DFT results

Calculations on a neutral Au antisite on the Cd site in CdAuRbS2 (Pcca) (periodic cell with 40 atoms) with r2SCAN+D3(BJ) yield a total spin moment ms of the cell of 1 μ_B and a largest on-site spin moment of 0.216 μ_B.
With r2SCAN+rVV10, we obtain for an O-on-F substitution (next to 2 Li and 2 Mn) in MnLi2F5 (P-1) (site fraction 1/20) a total spin moment ms of the cell of 1 μ_B and a largest on-site spin moment of 3.420 μ_B.
With DFT-PBEsol, we obtain for a neutral missing Rb atom (next to 1 Au and 5 I) in AuRb3I2 (I4/mmm) (periodic cell with 30 atoms) a total spin moment ms of the cell of 0.994 μ_B and a largest on-site spin moment of 0.215 μ_B.
Calculations on Pb substituting for In (site 2 of 7) in In7GaSe6S2 (P3m1) (1 in 21) with DD-r2SCANH yield a total spin moment ms of the cell of 1 μ_B and a largest on-site spin moment of 0.164 μ_B.
With DFT-r2SCAN, we obtain for a Pb-on-Bi substitution in Bi2MgO6 (P4_2/mnm) (dopant: Pb, 6.25%) (remark: doubtful: the moment doesn't fit the electron count, so bands are partly filled on this k-mesh) a total spin moment ms of the cell of 0.740 μ_B and a largest on-site spin moment of 0.076 μ_B.
Calculations on neutral interstitial Cu in AlSc2YO6 (R3) (periodic cell with 40 atoms) with DFT-PBEsol yield a total spin moment ms of the cell of 1 μ_B and a largest on-site spin moment of 0.133 μ_B.
With DFT-r2SCAN, we obtain for a Ti-on-Cr substitution in cubic CrN (site fraction 1/16) (remark: not the ground state; doubtful) a total spin moment ms of the cell of 42.52 μ_B.
Calculations on a Ta-on-Sc substitution in zircon-type VScO4 (site fraction 1/6) with DFT-r2SCAN yield a total spin moment ms of the cell of 1.926 μ_B and a largest on-site spin moment of 0.609 μ_B.
Calculations on a neutral missing Sn atom in SnMg2GeN4 (Pc) (periodic cell with 32 atoms) with DFT-PBEsol yield a total spin moment ms of the cell of 4.001 μ_B.
Calculations on Sb substituting for Te (6-fold site) in BaCaMnTe3 (Cmcm) (1 in 18) with DFT-r2SCAN (remark: not the ground state) yield a total spin moment ms of the cell of 29 μ_B and a largest on-site spin moment of 4.449 μ_B.
With r2SCAN+rVV10, we obtain for a P-on-Se substitution (4-fold site) in Cd3PbSe2Te2 (Cm) (site fraction 1/8) (remark: doubtful) a total spin moment ms of the cell of 0.333 μ_B and a largest on-site spin moment of 0.072 μ_B.
With r2SCAN+D3(BJ), we obtain for a S-on-N substitution in C3N (Cmmm) (dopant: S, 12.5%) a total spin moment ms of the cell of 0.990 μ_B and a largest on-site spin moment of 0.397 μ_B.
With DD-PBE0, we obtain for Mg substituting for Sn in Ag2ZnSnS4 (I-42m) (1 in 4) (remark: doubtful) a total spin moment ms of the cell of 2 μ_B.
With DFT-PBEsol, we obtain for a vanadium-on-W substitution (next to 5 S and 1 Te) in a sheet of W2S3Te (site fraction 1/12) a total spin moment ms of the cell of 1 μ_B and a largest on-site spin moment of 0.305 μ_B.
Calculations on a Ge-on-Ga substitution in defect stannite Ga2ZnSe4 (site fraction 1/10) with optB88-vdW (remark: doubtful: the moment doesn't fit the electron count, so bands are partly filled on this k-mesh) yield a total spin moment ms of the cell of 0.771 μ_B and a largest on-site spin moment of 0.125 μ_B.
With r2SCAN+D3(BJ), we obtain for As substituting for Se (site 2 of 3) in Cd3ZnSSe3 (P3m1) (1 in 12) (remark: doubtful: the moment doesn't fit the electron count, so bands are partly filled on this k-mesh) a total spin moment ms of the cell of 0.778 μ_B and a largest on-site spin moment of 0.259 μ_B.
Calculations on Pt substituting for Cu in chalcopyrite CuAlS2 (I-42d) (1 in 8) with SCAN+rVV10 yield a total spin moment ms of the cell of 1 μ_B and a largest on-site spin moment of 0.444 μ_B.
With DFT-PBEsol, we obtain for a neutral missing Al atom in a sheet of AlNaP2Se6 (periodic cell with 40 atoms) a total spin moment ms of the cell of 1 μ_B and a largest on-site spin moment of 0.086 μ_B.
Calculations on a neutral Ga vacancy (site 5 of 6) in Ga6P5Sb (P3m1) (48-atom cell) with WC (remark: doubtful: the moment doesn't fit the electron count, so bands are partly filled on this k-mesh) yield a total spin moment ms of the cell of 0.535 μ_B and a largest on-site spin moment of 0.037 μ_B.
With DFT-PBEsol, we obtain for a Pb-on-Nb substitution in ferroelectric NbLiO3 (site fraction 1/8) a total spin moment ms of the cell of 1 μ_B and a largest on-site spin moment of 0.127 μ_B.
With r2SCAN+rVV10, we obtain for a neutral missing vanadium atom in VK2FCl4 (P4/mmm) (periodic cell with 32 atoms) a total spin moment ms of the cell of 3.037 μ_B and a largest on-site spin moment of 0.921 μ_B.
With r2SCAN+rVV10, we obtain for Fe substituting for Mo (site 3 of 3) in WMo3S6Te2 (P3m1) (8.33% Fe) (remark: doubtful: the moment doesn't fit the electron count, so bands are partly filled on this k-mesh) a total spin moment ms of the cell of 2.125 μ_B and a largest on-site spin moment of 2.610 μ_B.
Calculations on a neutral Mn antisite on the Nb site in IrMn3Nb2 (P6_3/mmc) (periodic cell with 36 atoms) with r2SCAN+rVV10 (remark: doubtful: the moment doesn't fit the electron count, so bands are partly filled on this k-mesh) yield a total spin moment ms of the cell of 37.12 μ_B and a largest on-site spin moment of 3.763 μ_B.
Calculations on a Ba-on-Lu substitution in scheelite VLuO4 (site fraction 1/4) with AM05 yield a total spin moment ms of the cell of 0.960 μ_B and a largest on-site spin moment of 0.221 μ_B.
Calculations on a Se-on-Cl substitution in ZnAg2Cl4 (I-4) (dopant: Se, 3.12%) with DFT-PBEsol yield a total spin moment ms of the cell of 1 μ_B and a largest on-site spin moment of 0.294 μ_B.
Calculations on a neutral Pt-on-V antisite in a sheet of PtV2Te6 (27-atom cell) with DFT-r2SCAN (remark: doubtful) yield a total spin moment ms of the cell of 6.952 μ_B.
Calculations on a Nb-on-Cd substitution in chalcopyrite CdSiAs2 (site fraction 1/10) with r2SCAN+rVV10 yield a total spin moment ms of the cell of 1 μ_B and a largest on-site spin moment of 0.576 μ_B.
With r2SCAN+D3(BJ), we obtain for Ag2BC11F10 (Cm) (intermediate pair) a total spin moment ms of the cell of 0.000 μ_B and a largest on-site spin moment of 0.203 μ_B.
With DFT-PBEsol, we obtain for a neutral missing Gd atom in AlGdO3 (Imma) (periodic cell with 40 atoms) a total spin moment ms of the cell of 46 μ_B and a largest on-site spin moment of 6.855 μ_B.
Calculations on a Mg-on-Si substitution in SiO2 (I-42d) (site fraction 1/16) with DFT-PBEsol yield a total spin moment ms of the cell of 2 μ_B and a largest on-site spin moment of 0.324 μ_B.
Calculations on a neutral missing Ca atom in Mg2CaS3 (Immm) (periodic cell with 30 atoms) with r2SCAN+rVV10 (remark: doubtful: the moment doesn't fit the electron count, so bands are partly filled on this k-mesh) yield a total spin moment ms of the cell of 1.363 μ_B and a largest on-site spin moment of 0.150 μ_B.
Calculations on a Ge-on-Sb substitution in In4P2AsSb (P-4m2) (site fraction 1/4) with DFT-r2SCAN (remark: doubtful) yield a total spin moment ms of the cell of 0.333 μ_B and a largest on-site spin moment of 0.097 μ_B.